amorphous InGaZnO4 of low density (4.75 g/cm³), O atom (of a hydroxyl; neighbours Zn at 2.07 Å (which has 5 O), In at 2.09 Å (4 O); H at 0.968 Å; 0.97 Å from the defect) at an O vacancy holding two H (charge +2; as one H on metal and a hydroxyl; the missing O was bonded to 2 In, 1 Ga and 1 Zn; nearest metals Zn at 2.0 Å, Ga at 2.1 Å, In at 2.6 Å, In at 2.7 Å and Ga at 3.3 Å) | HSE06 on r²SCAN geometries (remark: such values missed their lab check; a learned potential made the glass) | ¹⁷O quadrupolar coupling constant C_Q: 7.89 MHz | quadrupolar asymmetry parameter ηQ: 0.59